Simulation summary

Crystal, Symmetry, Case, measured, Method, Remark, Result
body-centered tetragonal ZnO, -, "(100) face, 11.0 Å film", -, DFT (PBE), doubtful: it includes the strain energy of another functional's geometry, E_surf 0.6 J/m²
PtCoAl, I4mm, -, -, MACE-MPA-0 (machine-learned potential), -, formation energy from the elements -0.5 eV atom⁻¹
CaF2-type CoSi2, -, "(111) face, 9.2 Å film", CoSi2 (Fm-3m): work function = 4.4 eV (approximate mid-value of reported values), WC, -, work function Φ 5.1 eV
CdHg3Te4, Pm-3m, -, -, DFT (PBE), doubtful: it includes the strain energy of another functional's geometry, enthalpy of mixing ΔH_mix from the Fm-3m end members CdTe and HgTe 0.708 meV per atom
rocksalt HfC, -, "(001) face, 13.8 Å film", HfC (Fm-3m): work function = 3.4 eV, DFT (PBE), -, work function Φ 4.0 eV
Hg5S3Te2, R3m, "(11-20) face, 6.6 Å film", -, r2SCAN meta-GGA, -, E_surf 0.2 J/m²
TaMoN2, P-3m1, "neutral Ta-on-Mo antisite, 36-atom cell", -, DFT (PBE), -, density of states within about 0.4 eV of the Fermi energy 0.376 states/eV per atom
Pb2SSe, P4/mmm, "(110) surface, 9.0 Å film", -, WC, doubtful: it includes the strain energy of another functional's geometry, E_surf 0.3 J/m²
Ta2AsP, Imm2, "(010) face, 3.4 Å film", -, DFT (PBE), -, E_surf 1.7 J/m²
matlockite-type BaFI, -, "(100) face, 11.5 Å film", -, SevenNet-0+D3(BJ) (machine-learned potential), -, E_surf 0.4 J/m²
zincblende NbN, -, "(110) face, 13.5 Å film", -, r2SCAN meta-GGA, doubtful, density of states within about 0.2 eV of the Fermi energy 0.189 states/eV per atom
PtNi2Al3, Cmmm, -, -, DFT (PBEsol), -, density of states within about 0.4 eV of the Fermi energy 0.390 states/eV per atom
Al2BAs3, P3m1, "(11-20) surface, 5.8 Å film", -, DFT (PBE), -, E_surf 0.5 J/m²
HfWFe2, P4/mmm, "(110) face, 8.5 Å film", -, DFT (PBEsol), doubtful, nearest-neighbor distance averaged over all atoms 2.485 angstrom; film thickness measured between the outermost atomic centers 6.787 angstrom; minimum nearest-neighbour distance 2.382 angstrom
Mo4Ge5Si3, Pm, -, -, PW91, -, density of states within about 0.4 eV of the Fermi energy 0.126 states/eV per atom
W, -, "(110) face, 6.8 Å film", "work function = 5.25 eV ((110) face, clean surface)", DFT (PBE), -, work function Φ 4.8 eV
rocksalt ScSb, Fm-3m, "(001) face, 8.8 Å film", -, DFT (PBE), -, nearest-neighbor distance averaged over all atoms 2.887 angstrom; film thickness measured between the outermost atomic centers 6.103 angstrom; minimum nearest-neighbour distance 2.830 angstrom
In3Al4GaAs8, Amm2, -, -, r2SCAN meta-GGA, doubtful: it includes the strain energy of another functional's geometry, enthalpy of mixing ΔH_mix from the Amm2 end members In3Ga5As8 and In3Al5As8 -0.175 meV per atom
CoFe, R-3m, "(11-20) face, 5.1 Å film", -, PET-OMat-S (machine-learned potential), -, E_surf 2.4 J/m²
zinc-blende SiGe, F-43m, -, -, HSE06 hybrid DFT, -, calculated minimum direct energy gap 2.522 eV
Ti2NbN3, Immm, -, -, PET-OMat-S (machine-learned potential), -, min. optical phonon freq. at Γ (imag. as negative) 91.76 1/cm
ThGeSe, I4/mmm, "In_Ge, 1 in 10", -, DFT (PBEsol), doubtful, density of states within about 0.4 eV of the Fermi energy 0.300 states/eV per atom
VPtNi, Imm2, "(010) surface, 5.5 Å film", -, DFT (PBE), -, calculated bandgap energy 0.0 eV
ZnS, -, "(10-10) thin film, about 10 Å thick, with Te for the outermost S", -, HSE06@PBE, -, calculated bandgap energy 1.6 eV
MoP, P6_3/mmc, "C_P, 25% C", -, WC, -, density of states within about 0.4 eV of the Fermi energy 0.427 states/eV per atom
Ge15Si, Pm, "neutral V_Ge (site 14 of 15), 32-atom cell, Ge-rich", -, DFT (PBEsol), doubtful: it includes the strain energy of another functional's geometry, E_f 2.4 eV
KNa2SbS4, I-42m, "(001) face, 7.8 Å film", -, HSE06@PBE, -, calculated minimum direct energy gap 3.491 eV
InGa3Al2N6, Cm, "neutral V_N (next to 2 Al and 2 Ga), 36-atom cell, from the pure elements", -, MACE-MPA-0+D3(BJ) (machine-learned potential), -, E_f 4.3 eV
CoPt3Ni2, P4/mmm, -, -, PET-OMat-S (machine-learned potential), -, cell volume per atom 13 Å^3/atom
L21 VCo2Sn, -, "Bi_Sn, 1 in 8", -, DFT (PBEsol), -, density of states within about 0.4 eV of the Fermi energy 1.097 states/eV per atom; spin polarisation of the electronic states near the Fermi level 24.99 %; total magnetic moment per cell 24.52 μ_B; maximum spin magnetic moment on a single atom 1.048 μ_B
HfSiZrTiO8, Pmm2, -, -, vdW-DF-cx, -, formation energy from the elements -3.2 eV atom⁻¹
HfWN2, P-6m2, -, -, DFT (PBEsol), -, min. optical phonon freq. at Γ (imag. as negative) 132.2 1/cm